crystal	system	method	remark	electromechanical coupling kt² [%]
wurtzite Al0.67Sc0.33N with Ge on 18.8% of the cation sites and compensating vacancies on 6.25% of the cation sites	stress-free, one quasi-random Al20Sc16Ge9N48 cell	DFT-LDA	the same calculation in r2SCAN+rVV10 missed its lab check	20.9